{"compound": "tetragonal Zr4Mn", "space_group": "No. 87", "method": "PBEsol", "elastic constant C33 [GPa]": 207.6, "elastic constant C44 [GPa]": 19.53, "Poisson's ratio (Hill average)": 0.364, "longitudinal speed of sound in a polycrystal [km/s]": 4.593, "transverse speed of sound in a polycrystal [km/s]": 2.122, "elastic Debye temperature [K]": 264.2}